First-principles data

1. gaseous SeCl(NEt2), name: chloro(diethylamido)selenium: binary-encounter-Bethe (BEB) theory on Hartree-Fock orbitals with an ωB97M-V threshold (remark: not checked against measurements) ⟨σ_ion v⟩ for Maxwellian electrons at kT_e = 2 eV 5.8e-16 m³/s, ⟨σ_ion v⟩ for Maxwellian electrons at kT_e = 3 eV 4.2e-15 m³/s, ⟨σ_ion v⟩ for Maxwellian electrons at kT_e = 5 eV 2.6e-14 m³/s, ⟨σ_ion v⟩ for Maxwellian electrons at kT_e = 10 eV 1.4e-13 m³/s
2. chlorine-doped CdTe (F-43m) with a dopant concentration of 9.0×10²⁰ atoms/cm³ (6.25% of the tellurium replaced), neutral dopant repeated periodically, cell clamped at the dopant-free r2SCAN+rVV10 lattice, SO coupling ignored: LAK on r²SCAN geometries (remark: not checked against measurements) EF − EC (rigid-band approximation, undoped host at the same electron concentration) 1.097 eV, g(EF) of the undoped host in the rigid-band model at equal electron concentration 5e+21 per eV per cm³